triclinic BiZn2VO6 (space group #2) was studied in DFT-r2SCAN, where its cell volume per atom equals 13.0 Å³ per atom. monoclinic K3(SH)S (space group #14) was studied in r2SCAN+rVV10, where its cell volume per atom equals 26.7 Å³ per atom. Within DFT-r2SCAN, AgCuCdSiS4 (space group I-4) is found to have a cell volume per atom of 20.5 Å³ per atom. Within r2SCAN+rVV10, rhombohedral Ge2Te3 (space group #166) is found to have a cell volume per atom of 27.6 Å³ per atom.